## trigonal ordered Ta0.5Nb0.5As0.5P0.5 (P3m1), shear strain of +3.6% between the [11-20] and [0001] directions
PBE results
density of states within about 0.2 eV of the Fermi energy: 0.196 states/eV per atom
energy difference ΔE with respect to the unstrained lattice: 12.26 meV/atom
τ: 6.470 GPa

## tetragonal ordered AlSb0.5As0.5 (P-4m2)
SevenNet-0 (machine-learned potential) results
C44: 27.59 GPa
VRH Poisson's ratio: 0.327
empirically estimated Vickers hardness: 3.301 GPa
polycrystalline longitudinal sound velocity: 4.663 km/s
transverse elastic wave velocity in the polycrystal: 2.362 km/s
Θ_D (elastic): 264.2 K

## orthorhombic AuO2 (Fmmm)
r²SCAN+rVV10 results
volume: 15.6 Å^3/atom

## tetragonal Cs3NbO8 (I-42m)
HSE06@PBE results
calculated energy band gap: 5.10 eV